r²SCAN gives Sc3N [P-3m1] a volume of 18.2 Å³ per atom.
r²SCAN predicts that intermetallic ThNi$_2$Ir$_3$ [#191] has a density of 16.01 g/cm³, an energy above competing phases of -33 meV/atom, a cohesive energy of 6.68 eV/atom and a states at Fermi level of 0.67 per eV per atom.